Calculated properties

Crystal  Space group  Method  Electronic DOS at the Fermi energy [per eV per atom]
La4Rh3Au  Pmm2  r2SCAN meta-GGA  0.58